monoclinic Mg4Pt2AgPd5 [C2/m] / PBEsol / enthalpy of formation: -0.53 eV atom⁻¹
Heusler MnFe2Al [Fm-3m], Mo substituting for Mn, 1 in 8 / PBEsol (remark: not the ground state) / DOS near EF (about ±0.4 eV): 0.781 states/eV per atom / spin polarization near the Fermi level: 71.03 % / total spin magnetic moment of the cell: 15.01 μ_B / highest spin moment of any atom: 2.288 μ_B
tetragonal Mg5HfAg4 [P4/mmm], neutral Mg vacancy defect (site 2 of 3), 40-atom cell, from the pure elements / r2SCAN / formation energy E_f: 1.52 eV
Mg14AgIn [P4/mmm] / PBEsol / DOS near EF (about ±0.4 eV): 0.418 states/eV per atom